DFT results

Na3ScCr2S6 (C2/m); r2SCAN shifted to the HSE06 gap; refractive index at 589 nm (perpendicular to the ab plane) 2.45; refractive index at 589 nm (along b) 2.79; refractive index at 589 nm (along a) 2.79
MnS2 (P21/c); r2SCAN shifted to the HSE06 gap; refractive index at 589 nm (along b) 4.55; refractive index at 589 nm (at 51° from c) 4.85; refractive index at 589 nm (at 30° from a) 5.69 [measured: MnS2 (hauerite, Pa-3): refractive index = 2.69 (single crystal, at 671 nm, lithium light)]
Rb2Mg3O4 (C2/c); r2SCAN shifted to the HSE06 gap; refractive index at 589 nm (at 32° from a) 1.68; refractive index at 589 nm (along b) 1.70; refractive index at 589 nm (at 44° from c) 1.70
K2HgAcF8 (P-1); r2SCAN shifted to the HSE06 gap; refractive index at 589 nm (at 43° from b) 1.51; refractive index at 589 nm (at 29° from c) 1.77; refractive index at 589 nm (at 41° from a) 1.81
Mn2OF3 (Cmcm, orthorhombic); r2SCAN+U shifted to the HSE06 gap; refractive index at 589 nm (along a) 3.45; refractive index at 589 nm (along b) 4.26; refractive index at 589 nm (along c) 5.11
LiIn2AsO6 (R3, rhombohedral); r2SCAN shifted to the HSE06 gap; refractive index at 589 nm (across c) 1.96; refractive index at 589 nm (along c) 1.92
LiSrAuS2 (P2/c, monoclinic); r2SCAN shifted to the HSE06 gap; refractive index at 589 nm (nearly perpendicular to the ab plane) 2.28; refractive index at 589 nm (along b) 2.50; refractive index at 589 nm (at 5° from a) 2.51
K2MnCrCl6 (I4/m, tetragonal); r2SCAN+U+rVV10 shifted to the HSE06 gap; refractive index at 589 nm (across c) 1.77; refractive index at 589 nm (along c) 1.75
BaSrSiO4 (P212121, orthorhombic); r2SCAN shifted to the HSE06 gap; refractive index at 589 nm (along a) 1.78; refractive index at 589 nm (along b) 1.81; refractive index at 589 nm (along c) 1.79
Tl2CaCeS4 (P2/m); r2SCAN+rVV10 shifted to the HSE06 gap; refractive index at 589 nm (at 32° from a) 2.88; refractive index at 589 nm (along b) 2.92; refractive index at 589 nm (at 15° from c) 3.20
Na4GaCr3O8 (R-3m, rhombohedral); r2SCAN+U shifted to the HSE06 gap; refractive index at 589 nm (across c) 1.97; refractive index at 589 nm (along c) 1.83
Rb2CuMnS4 (Fddd, orthorhombic); r2SCAN+rVV10 shifted to the HSE06 gap; refractive index at 589 nm (along a) 2.01; refractive index at 589 nm (along b) 2.20; refractive index at 589 nm (along c) 2.40
Zn2MnWN4 (I-42m, tetragonal); r2SCAN shifted to the HSE06 gap; refractive index at 589 nm (across c) 2.77; refractive index at 589 nm (along c) 2.66
MgMn2Ge4O12 (C2, monoclinic); r2SCAN+U shifted to the HSE06 gap; refractive index at 589 nm (nearly perpendicular to the ab plane) 1.79; refractive index at 589 nm (along b) 1.93; refractive index at 589 nm (at 6° from a) 1.95
MgNiAl4O8 (R3m, rhombohedral); r2SCAN+U shifted to the HSE06 gap; refractive index at 589 nm (across c) 1.75; refractive index at 589 nm (along c) 1.77
NiSc7Cl12 (R-3, rhombohedral); r2SCAN shifted to the HSE06 gap; refractive index at 589 nm (across c) 2.53; refractive index at 589 nm (along c) 1.72
NaBiTeS (R3m, rhombohedral); r2SCAN shifted to the HSE06 gap with spin–orbit coupling; refractive index at 589 nm (across c) 4.02; refractive index at 589 nm (along c) 3.91
neodymium oxytelluride (I4/mmm, tetragonal); r2SCAN shifted to the HSE06 gap; refractive index at 589 nm (across c) 2.75; refractive index at 589 nm (along c) 2.47
TlPu(CO3)2 (C2/c, monoclinic); r2SCAN shifted to the HSE06 gap; refractive index at 589 nm (at 18° from c) 1.72; refractive index at 589 nm (along b) 1.80; refractive index at 589 nm (at 39° from a) 1.84
H2SO5 (Pbca, orthorhombic); r2SCAN+rVV10 shifted to the HSE06 gap; refractive index at 589 nm (along a) 1.68; refractive index at 589 nm (along b) 1.56; refractive index at 589 nm (along c) 1.53
Cr3V(PO4)6 (P1, triclinic); r2SCAN+U shifted to the HSE06 gap; refractive index at 589 nm (at 20° from c) 1.89; refractive index at 589 nm (at 20° from a) 2.22; refractive index at 589 nm (at 24° from b) 2.27
delafossite NdCuO2; r2SCAN shifted to the HSE06 gap; refractive index at 589 nm (across c) 2.19; refractive index at 589 nm (along c) 2.02
CoAlO3 (R-3, rhombohedral); r2SCAN+U shifted to the HSE06 gap; refractive index at 589 nm (across c) 2.20; refractive index at 589 nm (along c) 2.24
C32H40Cl4N2Pd (P-1); r2SCAN+rVV10 shifted to the HSE06 gap; refractive index at 589 nm (at 44° from b) 1.70; refractive index at 589 nm (at 20° from a) 1.80; refractive index at 589 nm (nearly perpendicular to the ab plane) 1.84
LiTl3Zr2S6 (C2/m); r2SCAN shifted to the HSE06 gap; refractive index at 589 nm (along a) 3.18; refractive index at 589 nm (along b) 3.20; refractive index at 589 nm (perpendicular to the ab plane) 3.57
La2HgO4 (C2/m, monoclinic); r2SCAN shifted to the HSE06 gap; refractive index at 589 nm (along b) 2.04; refractive index at 589 nm (at 57° from a) 2.05; refractive index at 589 nm (at 27° from c) 2.19
CuC10N2H6I4Cl2 (P-1, triclinic); r2SCAN+rVV10 shifted to the HSE06 gap; refractive index at 589 nm (at 44° from c) 1.76; refractive index at 589 nm (at 25° from b) 1.91; refractive index at 589 nm (at 38° from a) 2.23
PbPtTeO6 (P-31c, trigonal); r2SCAN shifted to the HSE06 gap; refractive index at 589 nm (across c) 2.35; refractive index at 589 nm (along c) 2.24
C12H8Cl2N2 (P21/c, monoclinic); r2SCAN+rVV10 shifted to the HSE06 gap; refractive index at 589 nm (at 18° from c) 1.95; refractive index at 589 nm (along b) 2.32; refractive index at 589 nm (at 17° from a) 2.35
GaZrSbO6 (P42nm); r2SCAN shifted to the HSE06 gap; refractive index at 589 nm (across c) 1.98; refractive index at 589 nm (along c) 2.09
chromium(VI) oxide (Pmc21, orthorhombic); r2SCAN+rVV10 shifted to the HSE06 gap; refractive index at 589 nm (along a) 2.33; refractive index at 589 nm (along b) 2.52; refractive index at 589 nm (along c) 2.23 [measured: CrO3 (Ama2): refractive index = 1.874 (film, at 564 nm)]
KBaCrO4 (Pnma); r2SCAN+U shifted to the HSE06 gap; refractive index at 589 nm (along a) 1.93; refractive index at 589 nm (along b) 1.98; refractive index at 589 nm (along c) 1.92